reaction Rh(C2H4)2(acac)* → Rh(C2H4)(acac)* + C2H4* on Rh(211) precovered with 7.3 CO per nm², 1.78 nm² cell, acac: acetylacetonate / RPBE//rev-vdW-DF2 (remark: the barrier may be far too high, as the path may not begin at the reactant's lowest pose; a lower path may have been missed; DFT didn't follow the whole path) / apparent activation energy relative to the gas-phase reactant 4.09 eV
SiH3N(CH3)2(ads) → N(CH3)2(ads) + SiH3(ads) on the Si-terminated (10-12) surface of NbSi2 at a CH3O precoverage of 3.9 nm⁻², 1.53 nm² cell / optB88-vdW//rev-vdW-DF2 (remark: the same calculation in rev-vdW-DF2 missed its lab check on clean surfaces' barriers; only an estimate, as no saddle converged; further bonds break past the saddle) / apparent activation energy relative to the gas-phase reactant -0.91 eV / change in transition-state energy from the clean surface, with both energies relative to the gas 0.30 eV
dissociation of adsorbed SiHCl3 into adsorbed SiCl3 and H on the N-covered, Si-terminated Mo3Si(110) surface (11.8 N nm⁻²), 1.35 nm² cell / optB88-vdW//rev-vdW-DF2 (remark: the same calculation in rev-vdW-DF2 missed its lab check on clean surfaces' barriers; the layer has a lower arrangement that the search missed; the surface itself rearranges; counts from the reactant's rearranged layer; may include a further rebuilding of the surface) / apparent activation energy relative to the gas-phase reactant -0.04 eV
SiH3CH3(ads) → CH3(ads) + SiH3(ads) on Si-terminated MoSi2(112) (tetragonal phase) precovered with 8.1×10¹⁴ Cl atoms/cm², 1.24 nm² cell / optB88-vdW//rev-vdW-DF2 (remark: the same calculation in rev-vdW-DF2 missed its lab check on clean surfaces' barriers; the layer has a lower arrangement that the search missed; the surface itself rearranges; the layer rearranges into a higher form than its reference, and a lower one may exist; may include a further rebuilding of the surface) / apparent activation energy relative to the gas-phase reactant 2.28 eV / change in transition-state energy from the clean surface, with both energies relative to the gas 1.31 eV
surface reaction SiH2I2_ad → SiHI2_ad + H_ad on Si-terminated WSi2(112) (tetragonal phase) in the presence of 5.6 coadsorbed I per nm², 1.24 nm² cell / optB88-vdW//rev-vdW-DF2 (remark: the same calculation in rev-vdW-DF2 missed its lab check on clean surfaces' barriers; the layer has a lower arrangement that the search missed; the barrier may be too high, as the path starts above the reactants' lowest state; the surface itself rearranges; the layer rearranges into a higher form than its reference, and a lower one may exist; may include a further rebuilding of the surface; a lower path, on which other bonds change too, may exist) / apparent activation energy relative to the gas-phase reactant 1.81 eV
HCHO* → HCO* + H* on EtCp-precovered Ir(111) (1.9 EtCp/nm²), 1.61 nm² cell / optB88-vdW//rev-vdW-DF2 (remark: the same calculation in rev-vdW-DF2 missed its lab check on clean surfaces' barriers; any barrier to entering the layer is left out; the saddle is mainly another motion than the bond's breaking) / apparent activation energy relative to the gas-phase reactant -0.83 eV
Co(CH2CHCH2)(CO)3* fragmentation step giving Co(CH2CHCH2)(CO)2* + CO* on an Co(0001) slab / RPBE//rev-vdW-DF2 (remark: it probably has a faster way to split; the saddle is mainly another motion than the bond's breaking) / apparent activation energy relative to the gas-phase reactant -0.09 eV
(CH3)2NNH2* → N(CH3)2* + NH2* on the Ru(0001) surface with 1.3 PhEt nm⁻² preadsorbed, 1.59 nm² cell, PhEt: ethylbenzene / rev-vdW-DF2 (remark: this method missed its lab check on clean surfaces' barriers; any barrier to entering the layer is left out) / apparent activation energy relative to the gas-phase reactant -1.07 eV
MoO2I2(ads) → MoOI2(ads) + O(ads) on Mo(110) at a H precoverage of 10.7 nm⁻², 1.12 nm² cell / optB88-vdW//rev-vdW-DF2 (remark: the same calculation in rev-vdW-DF2 missed its lab check on clean surfaces' barriers) / apparent activation energy relative to the gas-phase reactant -4.25 eV / change in transition-state energy from the clean surface, with both energies relative to the gas 1.50 eV
the reaction Ti(N(CH3)2)2Cl2* → Ti(N(CH3)2)2Cl* + Cl* on Si-terminated C54-TiSi2(111) precovered with 17.6 Ti per nm², 1.36 nm² cell / rev-vdW-DF2 (remark: this method missed its lab check on clean surfaces' barriers; the program warned about an electronic state) / apparent activation energy relative to the gas-phase reactant -4.40 eV / change in transition-state energy from the clean surface, with both energies relative to the gas -3.52 eV
the reaction AlH(CH3)2* → AlH(CH3)* + CH3* on Al/Ni-terminated NiAl(110) precovered with 7.5 CH3 per nm², 0.94 nm² cell / rev-vdW-DF2 (remark: this method missed its lab check on clean surfaces' barriers; the barrier may be far too high, as the path may not begin at the reactant's lowest pose; counts from the reactant's rearranged layer; the top may be too high, as its layer is in a higher form than the reactant's) / apparent activation energy relative to the gas-phase reactant -0.39 eV / change in transition-state energy from the clean surface, with both energies relative to the gas 1.01 eV
the reaction SiI4* → SiI3* + I* on Ni/Si-terminated NiSi(010) (axes b < a < c) / rev-vdW-DF2 (remark: this method missed its lab check; it probably has a faster way to split; an earlier saddle may be higher; a reactant or product has no intact minimum) / apparent activation energy relative to the gas-phase reactant -2.75 eV
SiHCl3* → SiCl3* + H* reaction on tmm-precovered (2.1 tmm/nm²) RuSi(110) of CsCl type with Ru/Si termination, 0.97 nm² cell, tmm: trimethylenemethane / rev-vdW-DF2 (remark: this method missed its lab check on clean surfaces' barriers; a lower path may have been missed; any barrier to entering the layer is left out) / apparent activation energy relative to the gas-phase reactant -0.37 eV
reaction CH4* → CH3* + H* on Si-terminated MnP-type RhSi(011) (axes b < a < c) precovered with 8.8 CH3 per nm², 1.58 nm² cell / RPBE//rev-vdW-DF2 (remark: the layer has a lower arrangement that the search missed; the barrier may be too high, as the path starts above the reactants' lowest state; counts from the reactant's rearranged layer; the top may be too high, as its layer is in a higher form than the reactant's; the search may have missed a lower arrangement of the layer; the barrier may be too low, as DFT didn't follow the whole path) / apparent activation energy relative to the gas-phase reactant 2.76 eV / change in transition-state energy from the clean surface, with both energies relative to the gas 1.33 eV
reaction Si2Cl6* → SiCl2SiCl3* + Cl* on Ni-terminated δ-Ni2Si(100) (axes b < a < c) precovered with 3.8 Cl per nm², 1.05 nm² cell / rev-vdW-DF2 (remark: this method missed its lab check on clean surfaces' barriers; the layer rearranges into a higher form than its reference, and a lower one may exist; any barrier to entering the layer is left out; DFT didn't follow the whole path) / apparent activation energy relative to the gas-phase reactant -0.67 eV
reaction Cu(acac)2* → Cu(acac)* + acac* on Al-terminated θ-CuAl2(001) precovered with 1.6 acac per nm², 1.83 nm² cell, acac: acetylacetonate / RPBE//rev-vdW-DF2 (remark: the saddle has no imaginary mode on a rigid slab; the surface itself rearranges; the layer rearranges into a higher form than its reference, and a lower one may exist; the saddle is mainly another motion than the bond's breaking; the top lies below the separated reactants or products) / apparent activation energy relative to the gas-phase reactant -0.75 eV
dissociation of adsorbed C2H2 into 2 CH* on Al/Co-terminated CoAl(110) precovered with 4.4 CO nm⁻², 0.91 nm² cell / rev-vdW-DF2 (remark: this method missed its lab check on clean surfaces' barriers; any barrier to entering the layer is left out) / apparent activation energy relative to the gas-phase reactant -1.19 eV
Al(CH3)3(ads) → Al(CH3)2(ads) + CH3(ads) on the Al-terminated (110) surface of Al3Ti at a CH3CH(CH3)O precoverage of 3.6 nm⁻², 1.4 nm² cell / RPBE//rev-vdW-DF2 (remark: the saddle has no imaginary mode on a rigid slab; the layer rearranges into a higher form than its reference, and a lower one may exist) / apparent activation energy relative to the gas-phase reactant 2.15 eV
the reaction TaBr5* → TaBr4* + Br* on Al-terminated Al3Ta(110) precovered with 17.2 H per nm², 1.4 nm² cell / optB88-vdW//rev-vdW-DF2 (remark: the same calculation in rev-vdW-DF2 missed its lab check on clean surfaces' barriers; the saddle has no imaginary mode on a rigid slab; the surface itself rearranges; the layer rearranges into a higher form than its reference, and a lower one may exist; the search may have missed a lower arrangement of the layer; may include a further rebuilding of the surface; any barrier to entering the layer is left out; the saddle is mainly another motion than the bond's breaking) / apparent activation energy relative to the gas-phase reactant -1.19 eV
the reaction Co(tmeda)Cl2* → Co(CH3N(CH3)CH2CHN(CH3)CH3)Cl2* + H* on Si-terminated CoSi2(111) precovered with 16.1 Si per nm², 1.49 nm² cell, tmeda: tetramethylethylenediamine / RPBE//rev-vdW-DF2 (remark: only an estimate, as no saddle converged; a reactant or product has no intact minimum) / apparent activation energy relative to the gas-phase reactant 0.87 eV
reaction SiH4* → SiH3* + H* on Si-terminated NiSi2(111) precovered with 5.2 CH2CHCH2 per nm², 1.15 nm² cell / optB88-vdW//rev-vdW-DF2 (remark: the same calculation in rev-vdW-DF2 missed its lab check on clean surfaces' barriers; the layer has a lower arrangement that the search missed; the surface itself rearranges; the search may have missed a lower arrangement of the layer) / apparent activation energy relative to the gas-phase reactant 1.18 eV
reaction AlH3(N(CH3)3)* → AlH2(N(CH3)3)* + H* on Al/Ir-terminated IrAl(110) precovered with 3.9 Al per nm², 1.02 nm² cell / r2SCAN+rVV10//rev-vdW-DF2 (remark: the same calculation in rev-vdW-DF2 missed its lab check on clean surfaces' barriers; the barrier may be far too high, as the path may not begin at the reactant's lowest pose; the saddle has no imaginary mode on a rigid slab; an earlier saddle may be higher) / apparent activation energy relative to the gas-phase reactant -2.02 eV / change in transition-state energy from the clean surface, with both energies relative to the gas 2.04 eV
the reaction Si3H8* → SiH3SiHSiH3* + H* on Si-terminated IrSi(011) (axes b < a < c) precovered with 8.9 Cl per nm², 1.57 nm² cell / r2SCAN+rVV10//rev-vdW-DF2 (remark: the same calculation in rev-vdW-DF2 missed its lab check on clean surfaces' barriers; any barrier to entering the layer is left out) / apparent activation energy relative to the gas-phase reactant 0.27 eV
the reaction Ru(acac)2(CO)2* → Ru(CH3C(O)CC(CH3)O)(acac)(CO)2* + H* on Al-terminated RuAl(100) precovered with 4.3 C2H5 per nm², 1.61 nm² cell, acac: acetylacetonate / optB88-vdW//rev-vdW-DF2 (remark: the same calculation in rev-vdW-DF2 missed its lab check on clean surfaces' barriers; any barrier to entering the layer is left out) / apparent activation energy relative to the gas-phase reactant -1.49 eV